At the r2SCAN+rVV10 level, layered hexagonal (held flat) Al0.67Sc0.33N with Ga on 16.7% of the cation sites (clamped to the wurtzite phase's (0001) plane at -1% biaxial strain, one quasi-random Al24Sc16Ga8N48 cell) shows a volume per cation site of 21.01 Å³, a c/a ratio of 1.431 and a mean in-plane stress (positive if tensile) of -30.7 GPa. According to hybrid DFT (HSE06), V_O in a-In-Ga-Zn-O (In:Ga:Zn = 1:3:2) (average over 4 sites with 1 In + 2 Ga around the O site, EF at the CBM, relative to ½O2) (remark: a learned potential made the glass; not checked against measurements) has a formation energy (charge +2) of 4.42 eV. According to r2SCAN+rVV10, the ligand transfer F* + AlCl(CH3)2 → CH3* + AlFCl(CH3), which hands CH3 to the added Al atom (originally bonded to 5 F) on α-AlF3(01-12) with one added AlF3 unit (1.92 nm² cell) (remark: not checked against measurements) has an adsorption energy before reaction (negative if bound) of -2.27 eV, a reaction energy (from the separated reactants to the separated products) of -0.15 eV, a reaction energy (from the separated reactants to the adsorbed products, before desorption) of -0.47 eV and a desorption energy of the gaseous product of 0.33 eV. At the ωB97M-V//ωB97X-D3(BJ) level, the appearance of H⁺ from gaseous MoH5 under electron impact (co-products: MoH4 + 2 e⁻) (remark: not checked against measurements) shows a thermochemical threshold energy at 0 K of 15.53 eV. According to PBEsol on r2SCAN+rVV10 geometries, Ta_Al at the 180° (11-20) domain wall in wurtzite AlN (IDB in the armchair configuration, defect charge q = +2, DW area of 107 Å² per defect) (remark: not checked against measurements; uncorrected for its images' field, which can attract the wall) has a binding energy to the wall (positive if they attract) of 0.039 eV and a size of its energy difference between the two domains of 0.000 eV. According to DFT (r2SCAN), the (Sn_Ga–Zn_Ga) defect complex in monoclinic indium gallium zinc oxide (InGaZnO4) (space group #10) (ordered-cation model, ground-state structure for each q) (remark: not checked against measurements) has a lowest principal value of the elastic dipole (positive if it expands the crystal) (charge 0) of 9.6 eV, a middle principal value of the elastic dipole (positive if it expands the crystal) (charge 0) of 11.4 eV and a highest principal value of the elastic dipole (positive if it expands the crystal) (charge 0) of 11.5 eV. According to r2SCAN ΔSCF, the (S_O–S_O) defect complex in low quartz (SiO2) (charge +2, atom: S with 1 S at 2.13 Å and 2 Si at 2.21 to 2.32 Å, part of the defect) (remark: such values missed their lab check, which had only other elements; less sure, as charge may have moved towards the hole) has a core-level S 2p binding-energy shift (relative to S on O's site at charge 0) of 4.15 eV and a final-state (screening) part of the S 2p shift (relative to S on O's site at charge 0) of -0.63 eV. According to ωB97M-V//ωB97X-D3(BJ), the gas-phase dissociation SiCl2(NHMe2) → SiCl(NHMe2) + Cl (remark: not checked against measurements) has a bond dissociation energy at 0 K of 4.57 eV. At the optB88-vdW//rev-vdW-DF2 level, CH3CCHC(CH3)O* → CH3CCH* + CH3CO* on Si-terminated CoSi2(111) (remark: the same calculation in rev-vdW-DF2 missed its lab check) shows an activation barrier from the adsorbed reactant of 0.65 eV. At the r2SCAN+rVV10 level, an m-ZrO2 (-101) slab in vacuum (P21/c, 8 cation layers) (peroxide-type oxygen adsorption on both sides, 1 O per side per 35 Å² cell) (remark: not checked against measurements) shows an effective coordination number in cation layer 1 (counted from the face with the higher vacuum level) of 5.6, an effective coordination number in cation layer 2 (counted from the face with the higher vacuum level) of 6.8, an effective coordination number in cation layer 3 (counted from the face with the higher vacuum level) of 6.7, an effective coordination number in cation layer 4 (counted from the face with the higher vacuum level) of 6.8, an effective coordination number in cation layer 5 (counted from the face with the higher vacuum level) of 6.8 and an effective coordination number in cation layer 6 (counted from the face with the higher vacuum level) of 6.7. At the DFT (PBEsol) level, a free-standing 1.11 nm thick (110) film of cubic Pt (space group #225) (8 atomic layers thick, [001] transport direction, T = 300 K) (remark: not checked against measurements) shows a ballistic conductance per width of 23.4 G₀/nm, a ballistic conductance per cross-sectional area of 1.63 ×10¹⁵ S/m², a ratio to the bulk's ballistic conductance per area of 0.747 and a ratio to the bulk's conductivity (at the same constant relaxation time) of 0.553. According to r2SCAN + T-matrix and Boltzmann transport, Ag_Mg in magnesium oxide (MgO) (defect charge -1, conc. 1E20 cm-3, temp. 300 K, relaxation-time approx., w/o free-carrier scattering) (remark: this method missed its lab check on dopants that give free carriers; the defect's scattering is probably a little low) has a phonon frequency (below which 50% of the heat is carried) of 6.7 THz and a phonon mean free path (below which 50% of the heat is carried) of 25 nm. According to ωB97M-V//r2SCAN+rVV10, the reaction [C4H9S]* + Ru(tmm)(CO)3 → [C4H9S]Ru(tmm)(CO)2* + CO (Ru(tmm)(CO)3 = tricarbonyl(trimethylenemethane)ruthenium) at a full inhibitor layer of butanethiol (bound by BuSH + OH* → C4H9S* + H2O; 3.1 per nm²), less one molecule per cell, on amorphous Ta2O5 with 4.7 OH per 100 Å² of surface (lateral cell area: 1.27 nm²) (remark: not checked against measurements; an unconfirmed saddle; one patch of a glass that a learned potential made; the slab has a lower form) has a transition-state energy (relative to the separated reactants) of 1.01 eV and an activation barrier (from the adsorbed state) of 2.07 eV. According to DFT (PBEsol), adsorbed atomic Se on the (111) surface of cubic Cu (space group #225) (surface: unreconstructed (557), step type: A, terrace width: 12.4 Å, step length per Se: 7.6 Å, site: hcp hollow at step, coordination: 2 Cu (edge) + 1 Cu (terrace)) (remark: not checked against measurements; on a coarse k-mesh; may be a saddle) has an energy above its best site at the step of 0.40 eV. At the rev-vdW-DF2 level, NBN* → BN* + N* on Ru(10-15) (remark: not checked against measurements) shows a reaction energy (each species adsorbed separately) of -0.64 eV. According to hybrid DFT (HSE06), an O vacancy near the interface of amorphous Al2O3 on amorphous InGaZn4O7 (1.4 Å into the amorphous InGaZn4O7 from interface 2, at a site bonded to 2 In + 2 Zn) (remark: one site in one model) has a net spin moment (charge state 0) of 0.00 μB and a shortest distance across the vacancy, Zn-Zn (charge state 0) of 2.51 Å. At the RPBE//rev-vdW-DF2 level, splitting of CNC(CH3)NCO* into co-products CH3C(N)NC* and CO* on the (111) face of iridium (remark: not checked against measurements) shows a reaction energy (each species adsorbed separately) of -0.34 eV. At the B2GP-PLYP-D3(BJ)//ωB97X-D3(BJ) level, the dissociative attachment of a free electron to NbOCl (gas phase, products NbCl⁻ and O) (remark: not checked against measurements; a ground state's spin is unsure) shows a thermochemical threshold energy at 0 K of 6.76 eV. At the LAK ΔSCF on r2SCAN geometries level, a Ti atom (bonded to 1 O at 1.92 Å, 4 N at 1.94 to 2.13 Å and 1 F at 2.33 Å; bonded to the added F; in the electrode's outer plane) at F on N's site (in the electrode's outer plane) in a stack of monoclinic HfO2(010) sandwiched between TiN(001) electrodes with an excess of 3.7 O atoms/nm² (remark: atoms' shifts narrowly missed their lab check; one small model of the interface) shows a core-level Ti 2p3/2 binding energy (from the Fermi level, calibrated to one measured line) of 455.49 eV and a core-level Ti 2p binding-energy shift (relative to the mean line inside the electrode without the defect) of 0.66 eV. According to LAK on r2SCAN geometries, a Zn atom (bonded to 4 O; 3.81 Å from the defect) at interstitial H (charge -1; as H on metal; nearest metals Zn at 1.7 Å, Zn at 1.7 Å, Zn at 2.6 Å, Zn at 2.6 Å and Zn at 2.7 Å) in amorphous indium zinc oxide with an atomic In:Zn ratio of 1:3 (remark: such values missed their lab check; a learned potential made the glass; usually not the lowest form at this charge) has a quadrupole coupling C_Q of ⁶⁷Zn of 22.1 MHz. At the r2SCAN+rVV10//rev-vdW-DF2 level, Sc(CH3NCH2)* → Sc* + CH3NCH2* on the Al/Sc-terminated (111) surface of Al3Sc (remark: this method puts whole depositions too far uphill) shows a reaction energy (each species adsorbed separately) of 0.44 eV. According to r2SCAN-D4/SMD//B3LYP-D4, the aqueous cleavage of the Si-O bond of Si(CH2NH2)(OH)2-OSiH3 (a cluster model of a low-k film or a silane's monolayer) by acid hydrolysis with H3O⁺ (1 M etchant, 3 more waters treated explicitly, associative channel) (remark: this method missed its lab check) has a Gibbs energy barrier at 25 °C (largest rise from the reactants or any minimum reached first) of 63.9 kJ/mol and a log10 of the Eyring rate per bond in s⁻¹ (25 °C, 1 mol/L of etchant) of 1.6. According to r2SCAN-D4/SMD//B3LYP-D4, Si-O scission by HF with H3PO4 (aqueous, SiO2 modeled as the cluster Si(OSiH3)2(OH)-OSiH3) (1 M pre-complexed etchant, +3 explicit H2O, associative route) (remark: this method missed its lab check; the change with temperature is unreliable) has a log10 of the Eyring rate per bond in s⁻¹ (80 °C, 1 mol/L of preassociated etchant) of 3.0 and a log10 of the Eyring rate per bond in s⁻¹ (160 °C, 1 mol/L of preassociated etchant) of 2.7. According to B2GP-PLYP-D3(BJ)//ωB97X-D3(BJ), the electron-induced heterolytic cleavage MoO2FCl → MoO2F⁺ + Cl⁻ in the gas phase (remark: not checked against measurements) has a thermochemical threshold energy at 0 K of 10.18 eV.